Calculated properties

Task: estimate the rMS-RPBEl result for the (11-20) surface of Y2PdAs2 (P63mc) (4.2 Å film).
Answer: calculated band gap 0.65 eV

Q: What does HSE12 give for CsHg2InSe4 (I222)?
A: The calculated band gap is 2.77 eV.

Task: estimate the HSE result for Cs3SbTe3 (R3m).
Answer: calculated band gap 2.02 eV

Q: What does MS-PBEl give for AgCa2Se4Y (P2/m)?
A: The calculated band gap is 1.14 eV.

Task: estimate the r²SCAN result for the (001) surface of CrIrCo2 (Cmcm) (6.0 Å film) (remark: doubtful).
Answer: calculated band gap 0.00 eV

Task: estimate the HISS result for a two-dimensional structure of O4Sn3Zn (Amm2) (2 ML).
Answer: calculated band gap 2.24 eV

Task: estimate the HSE result for La2PSb2Sc2 (I4/mmm).
Answer: calculated band gap 0.00 eV

When Y2C (R-3m) is measured, the band gap is 0 eV (metallic, no gap).
Task: estimate the HSE result for diyttrium carbide (P-3m1).
Answer: calculated band gap 0.00 eV

Task: estimate the HSE06+D3(BJ) result for Nb2S2Se4W (Cm).
Answer: calculated band gap 0.00 eV

Q: What does WC give for a (001)-oriented surface of BaPdSr2 (Cmcm) (5.2-Å-thick slab)?
A: The calculated band gap is 0.00 eV.

Task: estimate the r²SCAN result for a (100)-oriented film of BaPd2Sb2 (≈7 Å thick, Pd → Pt substitution at the outermost Pd sites).
Answer: calculated band gap 0.00 eV

Task: estimate the HISS result for a (001)-oriented surface of In2LaRh (Cmcm) (4.0-Å-thick slab).
Answer: calculated band gap 0.00 eV

Task: estimate the LDA result for a (110)-oriented surface of Al2Ir3Mo (P4/mmm) (10.2-Å-thick slab).
Answer: calculated band gap 0.00 eV

Q: What does HSE give for Li3PTe4 (Pmn21)?
A: The calculated band gap is 1.71 eV.

Q: What does HSE give for a (100)-oriented surface of TlSe-type GaInSe2 (12.1-Å-thick slab)?
A: The calculated band gap is 0.00 eV.

Q: What does PBEsol+DMFT give for the (11-20) surface of BaRhZn2 (R3m) (4.4 Å film)?
A: The calculated band gap is 0.00 eV.

Task: estimate the HSE result for Al16Hf3Ir2Ti (I4mm).
Answer: calculated band gap 0.00 eV

Task: estimate the HSE result for F2HgMg (R-3m).
Answer: calculated band gap 0.00 eV

Q: What does HSE give for a (010)-oriented surface of C2Hf4N3Nb (Cm) (4.5-Å-thick slab)?
A: The calculated band gap is 0.00 eV.

Q: What does GGA-PBEsol give for a (10-10)-oriented surface of Ga3Mg3PdPt2 (P-62m) (6.0-Å-thick slab)?
A: The calculated band gap is 0.00 eV.

Task: estimate the HISS+SOC result for Cu2InSn (Pmmn).
Answer: calculated band gap 0.00 eV

Q: What does v2-sregTM give for BiGaSb2Te6 (P1)?
A: The calculated band gap is 0.35 eV.

Q: What does HSEsol give for a (0001)-oriented surface of D019 Co3Pt (P63/mmc) (4.1-Å-thick slab)?
A: The calculated band gap is 0.00 eV.

Q: What does LDA give for a (100)-oriented surface of AgSnTe3Y (P21/m) (8.5-Å-thick slab)?
A: The calculated band gap is 0.40 eV.

Q: What does rVV10 give for a sheet of Ti2Mo3S10 (Cm) (2 layers)?
A: The calculated band gap is 0.00 eV.

Task: estimate the HSE result for a (010)-oriented surface of AsIn4Sb3 (C2/m) (4.2-Å-thick slab).
Answer: calculated band gap 0.00 eV

Task: estimate the SG4 result for B5N4P (I-4m2) (remark: doubtful: the gap is so narrow that the bands may be crossed or inverted).
Answer: calculated band gap 0.12 eV

Task: estimate the HSE result for the (100) surface of RbSrSb (P4/nmm) (8.4 Å film).
Answer: calculated band gap 1.10 eV

Q: What does HSE give for AuGaZr (F-43m)?
A: The calculated band gap is 0.91 eV.

Task: estimate the GGA-PBEsol result for a (100)-oriented surface of HfNiRhZn (I-4m2) (8.1-Å-thick slab).
Answer: calculated band gap 0.00 eV

Task: estimate the r²SCAN result for the (0001) surface of TiCo3 (P63/mmc) (18.5 Å film) (remark: doubtful).
Answer: calculated band gap 0.00 eV

Q: What does HSE give for Al3NiPt (P21/m)?
A: The calculated band gap is 0.00 eV.